amorphous 3:2:1 indium-gallium-zinc oxide, Zn atom (bonded to 5 O at 1.97 to 2.16 Å), pristine, quenched model 6 | r²SCAN with semicore states (remark: such values missed their lab check; a learned potential made the glass; the sign means little, as η is near 1) | quadrupole coupling C_Q of ⁶⁷Zn 18.1 MHz
Ge(100)-(2×1), with one H on each dimer atom, etch step (*Ge)2GeF2 + HF(g) + NH3(g) → (*Ge)GeF3 + *GeH + NH3(g) (HF breaking the Ge-Ge back bond, with NH3 as the proton's relay; once the site has reacted with 1 HF), 1.28 nm² cell | rev-vdW-DF2//r²SCAN+rVV10 (remark: not checked against measurements) | co-adsorption energy of both molecules before reaction (negative if bound) -1.16 eV | reaction energy (from the separated reactants to the separated products) 0.00 eV | reaction energy (from the separated reactants to the adsorbed products, before desorption) -0.30 eV | desorption energy of the gaseous product 0.30 eV
gas-phase reaction Mo((CH3)3CN)2(N(CH3)2)2 + SiH3OH → Mo((CH3)3CN)2(N(CH3)2)(OSiH3) + HN(CH3)2, second reactant: a molecular model of a lone silanol, in its smallest model; surface modeled: silica | ωB97M-V//ωB97X-D3(BJ) (remark: not checked against measurements) | reaction enthalpy at 298 K -45.6 kJ/mol | Gibbs energy of reaction at 100 °C and 1 bar -42.5 kJ/mol | Gibbs energy of reaction at 200 °C and 1 bar -41.8 kJ/mol | Gibbs energy of reaction at 300 °C and 1 bar -40.9 kJ/mol | Gibbs energy of reaction at 400 °C and 1 bar -40.0 kJ/mol
4H-silicon carbide (P6<sub>3</sub>mc, #186), F<sub>C</sub>-Ti<sub>Si</sub> associate, 4H polytype, charge 0, spin 1/2, on the hexagonal site of Si and the quasi-cubic site of C, about Cs symmetry, nucleus: Si with 4 C at 1.86 to 1.91 Å, 3.09 Å from the atom with the most spin, mean of 2 alike | hybrid DFT (HSE06) | net spin on the atom (in its Voronoi cell) 0.012 electrons | net s spin on the atom (in its PAW sphere) 0.001 electrons | net d spin on the atom (in its PAW sphere) 0.002 electrons
α-cristobalite SiO<sub>2</sub>(101) slab terminated by 2.4 Me3SiO and 2.4 OH groups per nm² of surface, C atom (in a molecule with no bond to the surface; bonded to 2 H and 2 C) of intact adsorbed Si(nPr)(OMe)3, surface coverage 0.61 nm⁻² | HSE06 ΔSCF on r²SCAN+rVV10 geometries (remark: not checked against measurements; one of several forms of this termination) | core-level C 1s binding-energy shift (relative to C bonded to 2 H and 2 C in gaseous Si(nPr)(OMe)3) -0.35 eV
luzonite-type Ga<sub>0.75</sub>Al<sub>0.25</sub>As, Be<sub>Al</sub>, ordered alloy, chemical potentials referenced to the elemental phases | rev-vdW-DF2 with HSE06 band edges (remark: not checked against measurements) | formation energy with Fermi level in mid gap 0.41 eV | most stable charge with Fermi level in mid gap -1 e
gas-phase dissociation Cu(nacnac)(CNMe) → Cu(CNMe) + nacnac, CNMe: methyl isocyanide, nacnac: N,N'-dimethyl-2,4-pentanediiminato | B2GP-PLYP-D3(BJ)//ωB97X-D3(BJ) (remark: not checked against measurements; spin-contaminated) | bond dissociation energy at 0 K 4.69 eV
Hf-N bond-breaking reaction in wet etching of an oxidized hafnium nitride surface (modeled as the cluster HfF<sub>3</sub>-NHHf(OH)<sub>3</sub>) by aqueous HCl, with 3 extra waters treated explicitly, 1 mol L⁻¹ preassembled etchant, metal first coordinates the incoming group | PBE0-D3(BJ)/SMD//B3LYP-D4 (remark: this method missed its lab check; the metal has fewer neighbors than in many solids, so may react far more easily than its film; the metal may hold too few waters; ωB97M-V's barriers on metals are below measured ones; forms with a further bridge, which can be much lower, were left out) | Gibbs energy barrier at 25 °C (largest rise from the reactants or any minimum reached first) 60.6 kJ/mol | log10 of the Eyring rate per bond in s⁻¹ (25 °C, 1 mol/L of preassociated etchant) 2.2